Simulation summary

Compound, Space group, Theory, Result
ScRh4Sn6, I-42m, r2SCAN meta-GGA, plasma frequency 2.92 eV; rms Fermi velocity 3.77 ×10⁵ m/s; resistivity times mean free path 23.7 ×10⁻¹⁶ Ω m²; lowest plasma frequency 2.88 eV; highest plasma frequency 2.98 eV; resistivity times mean free path along best axis 22.7 ×10⁻¹⁶ Ω m²
ordered Ba0.5Sr0.5AuP, P-3m1, r2SCAN meta-GGA, volume 24.4 Å³ per atom